DFT results

BaY₂PtO₅ (P4/mbm), for T = 600 K by r²SCAN -> lattice contribution to the thermal conductivity 2.0 W/(m·K), κ_L (isotopically pure) 2.0 W/(m·K), lattice thermal conductivity of a polycrystal with 100 nm grains 1.8 W/(m·K), phonon thermal diffusivity 0.70 mm²/s, C_V per unit volume 2.81 MJ/(m³ K), heat-capacity-weighted phonon–phonon linewidth in per cent of frequency 7.6
MgGa₂SnO₆ (R3) by r²SCAN -> largest longitudinal component of the piezoelectric stress tensor in any direction 1.07 C/m2, effective d_33 along the optimum direction 5.1 pC/N, maximum piezoelectric strain constant in shear 9.3 pC/N, magnitude of d_h 3.8 pC/N, largest longitudinal piezoelectric voltage constant 44.3 mV m/N, maximum k_t² 3.2 %
Y2AgAuS4 (P-6m2) by r2SCAN and r2SCAN+rVV10 (remark: has imaginary modes) -> max. polar LO freq. 403 1/cm
AgAlGeTe4 (I-4) by r2SCAN+rVV10 and r2SCAN -> largest longitudinal component of the piezoelectric stress tensor in any direction 0.11 C/m2, effective d_33 along the optimum direction 2.9 pC/N, maximum piezoelectric strain constant in shear 8.7 pC/N, magnitude of d_h 0.0 pC/N, largest longitudinal piezoelectric voltage constant 26.2 mV m/N, maximum k_t² 0.2 %
LaBS₃ (P2₁/m) by r²SCAN -> one-dimensional rms displacement of La atoms at 298 K 0.115 Å, one-dimensional rms displacement of B atoms at 298 K 0.107 Å, one-dimensional rms displacement of S atoms at 298 K 0.127 Å
Hf2Te (C2/m), at 600 K by r²SCAN -> frequency at 50% cumulative lattice thermal conductivity 36 1/cm, frequency at 90% cumulative lattice thermal conductivity 100 1/cm
InGeTe3 (R-3), at 300 K by r2SCAN+rVV10 -> percentage ratio of third-order to harmonic forces under classical thermal sampling 19, four-phonon percentage of the total scattering rate of heat-carrying phonons 7, percentage of κ_lat carried by phonon coherences 6
YAl₃N₄ (Cm), for T = 300 K by r²SCAN -> frequency at 50% cumulative lattice thermal conductivity 109 1/cm, frequency at 90% cumulative lattice thermal conductivity 319 1/cm
CaBiRuO₆ (P3̄1c), for T = 300 K by r²SCAN -> median speed of the phonons responsible for heat conduction along the hardest heat-flow direction 1.5 km s⁻¹, median lifetime of heat-carrying phonons along the direction of lowest thermal conductivity 17 ps
strontium phosphide (Sr₃P₂) (I4̄2d), for T = 600 K by r2SCAN+rVV10 -> frequency ω at which the normalized cumulative κ_L of 100 nm grains reaches 50% 36 1/cm, frequency ω at which the normalized cumulative κ_L of 100 nm grains reaches 90% 78 1/cm
InSiTe (R3̄m) by r2SCAN + SOC (remark: The undoped crystal's own electrons and holes change the coefficient by 10 μV/K or more up to 10¹⁸ per cm³ at 600 K and up to 10¹⁹ at 900 K, and the second set's often at heavier doping and lower temperature too. Those values, of which some even have their sign reversed, hang on the gap, and on giving electrons and holes the same relaxation time. r2SCAN usually makes a gap too narrow. HSE06 gives these bands a gap of 0.78 eV) -> Seebeck coefficient at zero doping and 300 K with 1/τ(E) ∝ DOS(E) -302 uV/K, Seebeck coefficient at zero doping and 600 K with 1/τ(E) ∝ DOS(E) -99 uV/K, Seebeck coefficient at zero doping and 900 K with 1/τ(E) ∝ DOS(E) -4 uV/K
La₃AuSnS₇ (P6₃) by r²SCAN -> dimensionless Fröhlich hole–phonon coupling constant 1.98, hole-polaron binding energy E_b 59 meV, polaron-renormalised hole mass 1.6 mₑ, mean LO phonon frequency ω_LO 29 meV
CaH4P2O8 (P-1), holes by r2SCAN + SOC (remark: The holes are so heavy that they may hop rather than move in bands, which the calculation assumes) -> maximum S²σ/τ at 300 K 8.2 ×10¹⁰ W/(m K² s), maximum S²σ/τ at 600 K 8.7 ×10¹⁰ W/(m K² s), maximum S²σ/τ at 900 K 8.1 ×10¹⁰ W/(m K² s)
Lu₂GeO₅ (C2/c) by r²SCAN -> mean on-site interatomic force constant (IFC) for Lu 243 N/m, mean on-site interatomic force constant (IFC) for Ge 618 N/m, mean on-site interatomic force constant (IFC) for O 238 N/m
1H-CaAlSi (P-6m2) by r²SCAN -> room-temperature resistivity 46.0 uOhm cm
matlockite (lead chlorofluoride) (P4/nmm) by r²SCAN (remark: without LO-TO splitting) -> top zone-centre optical mode 293 1/cm